tetragonal HfTiZnAl [P4mm] by r2SCAN -> unsigned quadrupole coupling constant (QCC) of Ti 8.76 MHz, highest nuclear quadrupole resonance frequency of titanium 1.88 MHz, electric field gradient Vzz at Zn -4.59 ×10²¹ V/m², electric field gradient asymmetry η at the zinc nucleus 0.00, unsigned quadrupole coupling constant (QCC) of Zn 13.5 MHz, highest nuclear quadrupole resonance frequency of zinc 4.06 MHz
NiIr5 [Amm2] by r2SCAN -> nickel 3d occupation number per atom 8.7, EF-referenced center of mass of the occupied Ni 3d partial DOS -2.24 eV, iridium 5d occupation number per atom 7.9, EF-referenced center of mass of the occupied Ir 5d partial DOS -4.07 eV
C9H17NO3 [P21] by r2SCAN+rVV10 -> valence-band separation Ev1 − Ev2 0.00 eV
orthorhombic Ca2AgGaF8 [Cmmm] by r2SCAN shifted to the HSE06 gap -> direct optical absorption onset E_onset at 1 μm⁻¹ 6.04 eV, theoretical blueshift of the absorption onset from the bandgap 1.56 eV, direct optical absorption onset E_onset at 10 μm⁻¹ 8.35 eV, direct absorption coefficient at 589 nm 0.00 per μm, η_max of an ideal 0.5 μm thick solar cell (direct transitions only) 0.0 %
SrCd2F6 [P-31m] by r2SCAN -> density-of-states mass of conduction electrons 0.56 mₑ, electron effective density of states (Nc) at 300 K 1.1e+19 per cm³, energy separation between the two lowest conduction bands 4.39 eV, effective mass of holes 5.4 mₑ, valence band DOS mass 7.8 mₑ, valence band effective density of states Nv at 300 K 5.4e+20 per cm³
Na3Bi2ScO6 [C2/m] by r2SCAN shifted to the HSE06 gap -> theoretical blueshift of the absorption onset from the bandgap 0.78 eV, direct optical absorption onset E_onset at 10 μm⁻¹ 3.70 eV, direct absorption coefficient at 589 nm 0.00 per μm, η_max of an ideal 0.5 μm thick solar cell (direct transitions only) 1.4 %
orthorhombic Mg5ZrIr6 [Cmmm] by r2SCAN -> colour parameter L* 78, CIE a* -1, b* (CIELAB color) 2, chroma (C*ab) 3
Sc4CoRh2Ga [R-3m] by r2SCAN (remark: metallic, and in good metals electrons carry most of the heat) -> ratio of bulk modulus to shear modulus 2.11, longitudinal wave velocity 5.53 km/s, transverse speed of sound 2.98 km/s, Debye-averaged speed of sound 3.33 km/s, TD 385 K, κ_min 0.97 W m-1 K-1
LaIn(PO4)2 [P-3] by r2SCAN -> E above hull 57 meV atom⁻¹, cohesive energy per atom 5.70 eV per atom, D_calc 4.71 g/cm^3
tetragonal dichromium boride [I4/mcm] by r2SCAN -> unsigned quadrupole coupling constant (QCC) of B 1.10 MHz, highest nuclear quadrupole resonance frequency of boron 0.550 MHz
monoclinic BaMnSe2 [P21/c] by HSE06 -> theoretical E_gap 2.85 eV
rhombohedral As8Te3 [R-3m] by HSE06 -> theoretical E_gap 0.00 eV
orthorhombic Mg5TiPt6 [Immm] by r2SCAN -> unscreened plasma energy of the conduction electrons 4.82 eV, smallest eigenvalue of the unscreened plasma frequency tensor 2.90 eV, lowest bulk plasmon energy 16.68 eV, plasmonic figure of merit −ε′/ε″ at 633 nm 0.34, solar absorptance at zero transmittance 35 %, visible transmittance T_vis at a film thickness of 10 nm 21 %
orthorhombic Ca3PbH2 [Cmcm] by HSE06 -> theoretical minimum direct energy gap 0.51 eV, theoretical band gap including spin-orbit coupling 0.26 eV, theoretical minimum direct band gap with spin-orbit coupling 0.26 eV
cubic Tb2MnGa6 [Fm-3m] by r2SCAN -> nearest-neighbour bond length d(Mn–Ga) 2.47 Å, nearest-neighbour bond length d(Tb–Ga) 3.10 Å
monoclinic Ta2Nb3W2 [C2/m] by r2SCAN -> electric field gradient Vzz at Ta 2.52 ×10²¹ V/m², electric field gradient asymmetry η at the tantalum nucleus 0.74, unsigned quadrupole coupling constant (QCC) of Ta 193 MHz, highest nuclear quadrupole resonance frequency of tantalum 39.0 MHz, electric field gradient Vzz at W -5.42 ×10²¹ V/m², electric field gradient asymmetry η at the tungsten nucleus 0.38